r2SCAN meta-GGA predicts that a S substitutional on B in ReB2-type tungsten diboride (1 out of 16) has a DOS within ~0.4 eV of E$_F$ of 0.230 states/eV per atom. r2SCAN meta-GGA gives an As substitutional on Si in YAu$_2$Si$_2$ [I4/mmm, tetragonal] (1 out of 10) a DOS within ~0.4 eV of E$_F$ of 0.226 states/eV per atom.